Simulation summary

compound & symmetry & system & theory & remark & result \\
\hline
W2B & I4/mcm & C substituting for B, 12.5% C & DFT-PBEsol & - & lattice constant a 5.513 Å; lattice constant c 4.779 Å; mean distance from the doped site to its 10 nearest neighbours 2.385 Å; change in volume per atom -0.427 % \\
Nb-Ti-Al compound NbTiAl$_{10}$ & No. 149 & Sn$_{Al}$ (site 2 of 5), 1 in 30 & DFT-PBE & doubtful: it includes the strain energy of another functional's geometry & substitution energy 0.7 eV \\
Ti-Ta-Nb-Co compound Ti$_{2}$TaNbCo$_{12}$ & No. 139 & - & DFT (r2SCAN) & - & density of states within about 0.4 eV of the Fermi level 0.934 states/eV per atom \\
L12 scandium trialuminide & No. 221 & Ti$_{Sc}$, 25% Ti & DFT (r2SCAN) & - & density of states within about 0.4 eV of the Fermi level 0.299 states/eV per atom \\
Zn$_{3}$Hg$_{3}$Se$_{5}$Te & No. 156 & neutral Hg$_{i}$, 36-atom cell & DFT-PBE & - & calculated gap between filled and empty levels 0.137 eV \\
Ti-Co-Al compound TiCo$_{2}$Al & No. 123 & - & DFT-PBEsol & - & density of states within about 0.2 eV of the Fermi level 0.697 states/eV per atom; mean Fermi velocity 2.810 10⁵ m/s \\
Ge3Si & P3m1 & (11-20) surface, 7.9 Å film, hydrogen-capped & DFT-PBEsol & - & distance between the film's outermost nuclei other than H 5.944 Å; shortest distance between two atoms other than H 2.392 Å \\
Hf$_{2}$GeSiTe$_{2}$ & No. 115 & - & DFT-PBEsol & - & lattice constant a 3.705 Å; lattice constant c 9.149 Å \\
Sn$_{7}$S$_{2}$Se$_{5}$ & No. 12 & (110) surface, 8.1 Å film & HSE06@PBE & - & calculated smallest direct gap 1.500 eV \\
WZrS4 & P-6m2 & neutral W vacancy, 24-atom cell, from the pure elements & PET-MAD-S 1.6 (machine-learned potential) & doubtful: it includes the strain energy of another functional's geometry & formation energy 5.2 eV \\
Zn$_{6}$P$_{3}$ICl$_{2}$ & - & 2D slab & DFT-PBEsol & - & formation energy -0.4 eV per atom \\
tantalum niobium carbide TaNb$_{2}$C$_{3}$ & No. 71 & (010) surface, 4.5 Å film & DFT (r2SCAN) & doubtful: it includes the strain energy of another functional's geometry & surface energy 1.7 J/m² \\